{"compound": "gaseous AsCl2(SH)", "system": "name: dichloro(sulfanyl)arsine", "method": "ωB97M-V//ωB97X-D3(BJ)", "As(4p) character of the attached electron's orbital at the anion's equilibrium geometry [%]": 69, "S(3p) character of the attached electron's orbital at the anion's equilibrium geometry [%]": 16, "Cl(3p) character of the attached electron's orbital at the anion's equilibrium geometry [%]": 12, "RMS orbital radius of the additional electron in the relaxed negative ion [Å]": 1.9}
{"compound": "amorphous SiO2 with 4.1 OH per 100 Å² of surface", "system": "inhibitor layer of isopropanol (bound by iPrOH → C3H7O* + H*, opening a bond of the surface), 1.45 nm² cell", "method": "optB88-vdW//r2SCAN+rVV10", "remark": "r2SCAN+rVV10 missed its lab check on layers' densities and losses; one patch of a glass that a learned potential made; sensitive to the site; the slab has a lower form; this layer may not form", "differential adsorption reaction energy per molecule, 0 → 0.7 molecules/nm² (negative = exothermic) [eV]": -1.52}
{"compound": "P21/c ZrO2 with 3.12% of the cations replaced by Sc and 3.12% by Ta", "system": "stress-free, one quasi-random Zr30ScTaO64 cell", "method": "DFT (PBEsol)", "remark": "not checked against measurements", "⟨ε∞⟩": 5.32}
{"compound": "gaseous InMe2(nPr)", "system": "name: dimethyl(propyl)indium", "method": "binary-encounter-Bethe (BEB) theory on Hartree-Fock orbitals with an ωB97M-V threshold", "remark": "not checked against measurements", "Maxwellian-averaged ionization rate coefficient at an electron temperature of 2 eV [m³/s]": 5.4e-16, "Maxwellian-averaged ionization rate coefficient at an electron temperature of 3 eV [m³/s]": 4e-15, "Maxwellian-averaged ionization rate coefficient at an electron temperature of 5 eV [m³/s]": 2.5e-14, "Maxwellian-averaged ionization rate coefficient at an electron temperature of 10 eV [m³/s]": 1.3e-13}
{"compound": "hcp-Re symmetric tilt GB, GB plane (10-11), tilt axis [1-210]", "method": "RPBE", "remark": "the same calculation in r2SCAN missed its lab check", "grain boundary energy per unit area [J m-2]": 0.348}
{"compound": "gas-phase DEA reaction InCl3(CO) + e⁻ → InCl2(CO)⁻ + Cl", "method": "B2GP-PLYP-D3(BJ)//ωB97X-D3(BJ)", "remark": "not checked against measurements", "thermochemical threshold at 0 K [eV]": 0.51}
{"compound": "a fault with a vector of about [0 -0.15 0.33], which began as the W-rich antiphase boundary on (0 0 1) with displacement vector 1/3[0 0 1] in C11b WSi2", "method": "r2SCAN meta-GGA", "remark": "it slid to another displacement vector as it relaxed", "largest interstitial site radius, center to nearest nucleus [Å]": 1.77}
{"compound": "an isolated pair of neutral Sc and Zr atoms", "system": "lowest electronic state found, relative to the separate atoms", "method": "scalar-relativistic MP2", "remark": "not checked against measurements", "two-body interaction energy at 0.4 Å separation [eV]": 2794.4, "two-body interaction energy at 0.45 Å separation [eV]": 1991.6, "two-body interaction energy at 0.5 Å separation [eV]": 1467.5, "two-body interaction energy at 0.6 Å separation [eV]": 848.5, "two-body interaction energy at 0.7 Å separation [eV]": 514.5, "two-body interaction energy at 0.8 Å separation [eV]": 315.0}
{"compound": "SiI* + H* → HI* + Si* on the Si-terminated IrSi(011) surface (b < a < c)", "method": "harmonic transition-state theory on optB88-vdW//rev-vdW-DF2", "remark": "the same calculation in rev-vdW-DF2 missed its lab check on barriers; no saddle, and the path may rise further", "base-10 logarithm of the per-site reverse rate constant in s⁻¹ at 300 °C and unit coverages": 12.2}
{"compound": "subsurface interstitial O under the Ni-terminated δ-Ni2Si(100) surface", "system": "axes b < a < c, the most weakly bound atom of an adsorbed layer of 9.6 O atoms/nm² (5 per cell), with the others left on the surface, most stable site up to 2.15 Å deep", "method": "RPBE on rescaled rev-vdW-DF2 geometries", "remark": "the same calculation in rev-vdW-DF2 missed its lab check on pure metals; a host atom moved far off its site; metastable, as a structure with a displaced host atom lies lower; reference state: metastable, as a structure with another adatom moved lies lower", "E − E(O on surface) [eV]": 0.84}
{"compound": "the gas-phase reaction BMe2(NEtMe) → BHMe2 + MeN=CHMe", "method": "PBE0-D3(BJ)", "remark": "not checked against measurements", "molar enthalpy of reaction, Δ_rH_m, at 298 K [kJ mol⁻¹]": 215.2, "ΔS_rxn at 298 K and 1 bar [J/(mol K)]": 179}
{"compound": "gaseous MoO2Cl2(NMe3)⁺", "system": "doublet, in loosely held pieces, cation of: dichlorodioxo(trimethylamine)molybdenum", "method": "ωB97X-D3(BJ)", "zero-point energy EZP [eV]": 3.543}
{"compound": "gas-phase reaction BCl2(SMe) → BCl2 + SMe", "method": "a collision-limit estimate on ωB97M-V//PBE0-D3(BJ)", "remark": "not checked against measurements", "maximum possible log10 k∞ at 200 °C, k∞ in s⁻¹": -29.5, "maximum possible log10 k∞ at 300 °C, k∞ in s⁻¹": -21.1, "maximum possible log10 k∞ at 400 °C, k∞ in s⁻¹": -15.2}
{"compound": "CH3CHCH_ads → CH2CHCH_ads + H_ads on aluminum-terminated theta-phase CuAl2(001)", "method": "harmonic transition-state theory on rev-vdW-DF2", "remark": "this method missed its lab check on barriers", "decadic logarithm of the forward rate coefficient in s⁻¹ at 200 °C": 1.4, "decadic logarithm of the forward rate coefficient in s⁻¹ at 300 °C": 3.5, "decadic logarithm of the forward rate coefficient in s⁻¹ at 400 °C": 4.9, "base-10 logarithm of the per-site reverse rate constant in s⁻¹ at 300 °C and unit coverages": 7.2}
{"compound": "CH3C(N)N on the (0001) surface of cobalt", "method": "rev-vdW-DF2", "d(C_ads–Co_surf), shortest [Å]": 2.00, "d(N_ads–Co_surf), shortest [Å]": 1.87, "d(C–H) in the adsorbate [Å]": 1.10, "length of the C–C bond in the adsorbed state [Å]": 1.49, "d(C–N) in the adsorbate [Å]": 1.38}
{"compound": "gas-phase reaction BMe2(acac) → BMe(acac) + Me", "system": "acac: acetylacetonato", "method": "a collision-limit estimate on ωB97M-V//PBE0-D3(BJ)", "remark": "not checked against measurements", "maximum possible log10 k∞ at 200 °C, k∞ in s⁻¹": -6.6, "maximum possible log10 k∞ at 300 °C, k∞ in s⁻¹": -2.2, "maximum possible log10 k∞ at 400 °C, k∞ in s⁻¹": 0.9}